Computed values

With DFT-HSE06, we obtain for a W–vacancy defect pair (WHf–VZr) in HZO (Pc) (compositionally ordered alloy) (remark: a level of W_Hf–v_Zr may be missing) a (2-/0) thermodynamic transition level above the valence band edge of 1.63 eV, a (2-/0) thermodynamic transition level below the conduction band edge of 3.95 eV, a (3-/2-) thermodynamic transition level above the valence band edge of 3.70 eV, a (3-/2-) thermodynamic transition level below the conduction band edge of 1.88 eV, a (4-/3-) thermodynamic transition level above the valence band edge of 4.39 eV and a (4-/3-) thermodynamic transition level below the conduction band edge of 1.20 eV.
With r2SCAN with HSE06 band edges, we obtain for C on N's site in MoN2 (P63/mmc) a (1-/0) thermodynamic transition level above the valence band edge of 0.03 eV and a (1-/0) thermodynamic transition level below the conduction band edge of 1.55 eV.
Calculations on Nd substituting for Ca (NdCa) in Ca$_{4}$AsPO (I4mm) (on the 2a site, fractional coordinates 0, 0, 0.35) with DFT-HSE06 (remark: 4f levels left out) yield a (0/1+) thermodynamic transition level above the valence band edge of 1.97 eV and a (0/1+) thermodynamic transition level below the conduction band edge of 0.06 eV.
With DFT-HSE06, we obtain for O substituting for P (OP) in Ga$_{3}$AlP$_{4}$ (P$\bar{4}$3m) a (0/1+) thermodynamic transition level above the valence band edge of 1.33 eV, a (0/1+) thermodynamic transition level below the conduction band edge of 0.96 eV, a (1-/0) thermodynamic transition level above the valence band edge of 1.68 eV and a (1-/0) thermodynamic transition level below the conduction band edge of 0.62 eV.
Calculations on a Mg monovacancy (VMg) in AgMg$_{2}$GaS$_{4}$ (I$\bar{4}$2m) with r2SCAN with HSE06 band edges (remark: further charges may be stable) yield a number of singly occupied orbitals in the +2 charge state of 0.00, a number of singly occupied orbitals in the 0 charge state of 2, a number of singly occupied orbitals in the -1 charge state of 1 and a number of singly occupied orbitals in the -2 charge state of 0.00.
With DFT-r2SCAN, we obtain for a neutral Ni monovacancy (VNi) in Ni$_{5}$Ge$_{3}$ (C2/c) (Wyckoff position 8f (0.17, 0.41, 0.59), in the Ni-rich limit) a formation enthalpy of 0.35 eV.
Calculations on the ZrCr$_{5}$P$_{3}$(100) surface (P2$_{1}$/m) (outermost layer Cr, subsurface P) with DFT-r2SCAN yield a magnetic moment within the atomic spheres of the uppermost Cr atoms of 3.46 μ_B.
Calculations on a chemically disordered alloy of PdS$_{0.75}$Se$_{0.25}$ (P4$_{2}$/m) with DFT-r2SCAN yield a mean first-shell distance R for Pd–Se pairs of 2.44 angstrom and a mean first-shell distance R for Pd–S pairs of 2.36 angstrom.
Calculations on the Heusler ScPd$_{2}$Sn(111) surface (Fm$\bar{3}$m) (outermost layer a half layer of Sn, subsurface Pd) with DFT-r2SCAN yield a Δz of surface Sn (positive away from the slab center) of -0.16 angstrom.
With r2SCAN with HSE06 band edges, we obtain for Mg substituting for Cu (MgCu) in Cu$_{2}$CdSnSe$_{2}$S$_{2}$ (C2) a (0/1+) thermodynamic transition level above the valence band edge of 0.85 eV and a (0/1+) thermodynamic transition level below the conduction band edge of 0.01 eV.
Calculations on the copper tungstate(221) surface (P$\bar{1}$) (outermost layer a half layer of O, subsurface a half layer of O and CuO, from the bulk band edges) with DFT-r2SCAN yield a conduction band minimum below the vacuum level of 5.89 eV.
Calculations on the orthorhombic perovskite lanthanum chromite(100) surface (outermost layer 2 O, subsurface La, from the bulk band edges) with r2SCAN+U yield an ionization potential (IP) of 5.36 eV.
With DFT-HSE06, we obtain for an O monovacancy (VO) in calcio-olivine (dicalcium silicate) (8d site (0.16, 0.56, 0.3)) (remark: further charges may be stable) a (0/2+) thermodynamic transition level above the valence band edge of 3.35 eV and a (0/2+) thermodynamic transition level below the conduction band edge of 2.60 eV.
With DFT-r2SCAN, we obtain for the chromium carbodiimide(10$\bar{1}$1) surface (R$\bar{3}$c) (outermost layer N, subsurface CN) a γ$_{surf}$ of 0.99 J/m2.
Calculations on F substituting for Se (FSe) in InSiSe$_{3}$ (P$\bar{3}$1m) (optimal growth conditions for forming the defect) with r2SCAN+rVV10 with HSE06 band edges yield a formation energy in the +1 charge state with the Fermi level at the valence band maximum of -0.16 eV and a formation energy in the -1 charge state with the Fermi level at the valence band maximum of 2.80 eV.
Calculations on Sb on Ba's site in BaSb2B2O7 (R32) (in the growth that favours it most) with r2SCAN with HSE06 band edges (remark: further charges may be stable) yield a formation energy with the Fermi level at midgap of 2.04 eV.
Calculations on the BaCa$_{2}$MgSi$_{2}$O$_{8}$(10$\bar{1}$0) surface (P$\bar{3}$) (outermost layer a half layer of BaMg, subsurface O, from the bulk band edges) with DFT-r2SCAN yield a conduction band minimum below the vacuum level of -1.09 eV.
Calculations on Cu interstitial migration in monoclinic hafnium oxide (+2 charge state, unpaired electrons: 1) with DFT-r2SCAN (remark: this method missed its lab check) yield an E$_{m}$ (3D) of 3.16 eV.
With DFT-r2SCAN, we obtain for the VCoSi(210) surface (Pnma) (outermost layer Si, subsurface V) a Δz of surface Si (positive away from the slab center) of 0.12 angstrom.
With DFT-r2SCAN, we obtain for the (10-1) surface of Sc2(SeO3)(SeO4)(TeO3) (P21/c) (ending in half a plane of O over O, O, half a plane of O, 2 O, SeTe, O, Sc2O2, Se2O2, Sc2O2, O, SeTe, 2 O and 2 O) a height of occupied surface states above the valence-band maximum (VBM) of 0.15 eV, a bulk CBM minus lowest unoccupied surface-state energy of 0.11 eV and a mean in-plane tensile surface stress of 0.7 N/m.
With DFT-r2SCAN, we obtain for the (103) surface of Ba4Sc3O10 (I4/mmm) (ending in O over ScO and O and, on the other side, ending in ScO over O) an average surface energy of the two slab faces of 0.93 J/m2 and a half the trace of the mean surface stress tensor (tensile positive) of 0.7 N/m.
With r2SCAN+rVV10 with HSE06 band edges, we obtain for an As self-interstitial (As$_{\mathrm{i}}$) in Ga$_{4}$Sb$_{3}$As (I$\bar{4}$2m) (optimal growth conditions for forming the defect) a formation energy in the +1 charge state with the Fermi level at the valence band maximum of 2.53 eV, a formation energy in the 0 charge state with the Fermi level at the valence band maximum of 3.11 eV, a formation energy in the -1 charge state with the Fermi level at the valence band maximum of 3.48 eV and a formation energy in the -2 charge state with the Fermi level at the valence band maximum of 5.19 eV.
With DFT-r2SCAN, we obtain for the ditungsten nitride(10$\bar{1}$1) surface (P6$_{3}$/mmc) (outermost layer N, subsurface W) a mean in-plane tensile surface stress of 4.8 N/m.
With DFT-r2SCAN, we obtain for the hexagonal close-packed titanium(10$\bar{1}$1) surface (outermost layer Ti, subsurface Ti) a mean in-plane tensile surface stress of 1.2 N/m.